At the DFT (LDA) level, the indium gallium aluminum arsenide InGaAlAs3 (space group P3m1, No. 156) shows a formation energy of -0.32 eV per atom.

According to PET-OMAD-S (machine-learned potential), the palladium selenide PdSe (space group P4_2/m, No. 84) has a formation energy of -0.33 eV per atom.

At the PBE+U level, the gadolinium gold silicide GdAu4Si2 (space group P4_2/mmc, No. 131) shows a formation energy of -0.46 eV per atom.

According to r2SCAN+rVV10, intermetallic ZrVMn (space group Imma, No. 74) (remark: doubtful: it includes the strain energy of another functional's geometry) has a formation energy of -0.04 eV per atom.

At the DFT-PBE level, GeSi2O6 (space group C2, No. 5) shows a formation energy of -2.30 eV per atom.

According to DFT-PBE, ZrCoGe2Si2 (space group R3m, No. 160) has a formation energy of -0.35 eV per atom.

At the rSCAN level, PbSiCSn (space group P3m1, No. 156) (remark: doubtful: it includes the strain energy of another functional's geometry) shows a formation energy of 0.66 eV per atom.

According to DFT (LDA), the lithium indium selenide LiInSe2 (space group Pna2_1, No. 33) has a formation energy of -0.87 eV per atom.

According to DFT-r2SCAN, the scandium aluminum arsenide ScAlAs2 (space group P4/mmm, No. 123) (remark: doubtful: it includes the strain energy of another functional's geometry) has a formation energy of -0.86 eV per atom.

According to PBE+U, the europium strontium cobalt phosphide Eu2SrCo6P6 (space group Immm, No. 71) has a formation energy of -0.86 eV per atom.

According to PET-OMAD-S+D3(BJ) (machine-learned potential), Sn3SSe5 (space group R3, No. 146) has a formation energy of -0.40 eV per atom.

At the DFT-PBE level, InGa2ScN4 (space group P-42m) shows a formation energy of -0.55 eV per atom.

At the DFT-PBE level, Cu8Sb3As (space group P4mm, No. 99) (remark: doubtful: it includes the strain energy of another functional's geometry) shows a formation energy of 0.04 eV per atom.

According to DFT-PBEsol, the yttrium scandium nitride YSc2N3 (space group C2/m, No. 12) (ordered, space group C2/m, 50% unlike pairs) has a formation energy of -1.97 eV per atom.

At the DFT-PBE level, the titanium iron iridium boride TiFeIr2B2 (space group Amm2, No. 38) shows a formation energy of -0.56 eV per atom.

At the PET-OMAD-S (machine-learned potential) level, intermetallic AgCu2 (space group P-3m1, No. 164) shows a formation energy of 0.11 eV per atom.

According to MACE-MPA-0 (machine-learned potential), Ag2HgO2 (space group I4/mmm) has a formation energy of -0.19 eV per atom.

At the MACE-MPA-0 (machine-learned potential) level, WNbS3Se (space group P3m1) (remark: doubtful: it includes the strain energy of another functional's geometry) shows a formation energy of -0.81 eV per atom.

At the DFT-PBEsol level, the gallium aluminum oxide GaAlO3 (space group R-3c, No. 167) shows a formation energy of -2.43 eV per atom.

According to DFT-PBEsol, the tungsten phosphide WP2 (space group Pa-3, No. 205) (remark: doubtful: it includes the strain energy of another functional's geometry) has a formation energy of 0.35 eV per atom.

At the DFT-PBEsol level, rock salt HgTe shows a formation energy of -0.06 eV per atom. As measured, HgTe (cubic, F-43m) has a formation enthalpy of -32.2 kJ/mol (298 K).

At the PET-OMat-S (machine-learned potential) level, the manganese germanide Mn5Ge3 (space group P6_3/mcm, No. 193) shows a formation energy of -0.13 eV per atom.

According to r2SCAN+rVV10, PtTa4C4Sn (space group P3m1, No. 156) (remark: doubtful: it includes the strain energy of another functional's geometry) has a formation energy of 0.02 eV per atom.

According to LAK, NbTi3O8 (space group P63mc) (remark: doubtful: it includes the strain energy of another functional's geometry) has a formation energy of -3.11 eV per atom.

According to DFT-r2SCAN, CdSiN2 (space group R3m) (remark: doubtful: it includes the strain energy of another functional's geometry) has a formation energy of -0.18 eV per atom.

At the PET-MAD-S 1.6 (machine-learned potential) level, Hf3Ru2 (space group P63/m) shows a formation energy of -0.26 eV per atom.

At the PET-OMAD-S (machine-learned potential) level, GeSc2Se2Te2 (space group Imm2, No. 44) shows a formation energy of -0.99 eV per atom.

At the DFT-PBEsol level, Al3AsS3 (space group R3m, No. 160) shows a formation energy of -0.12 eV per atom.

According to PET-OMat-S (machine-learned potential), intermetallic Ag3NiAl4 (space group R3, No. 146) has a formation energy of -0.15 eV per atom.

At the SevenNet-0 (machine-learned potential) level, the lead sulfide PbS (space group Cmcm, No. 63) (remark: doubtful: it includes the strain energy of another functional's geometry) shows a formation energy of -0.50 eV per atom. As measured, PbS (Fm-3m) has a formation enthalpy of -100.4 kJ/mol (298 K).

At the DFT-PBE level, the strontium zirconium ruthenium oxide Sr2ZrRuO6 (space group P4/mmm, No. 123) (remark: doubtful: it includes the strain energy of another functional's geometry) shows a formation energy of -2.63 eV per atom.

According to PET-MAD-S 1.6 (machine-learned potential), Sr2NCl (space group R-3m) has a formation energy of -1.71 eV per atom.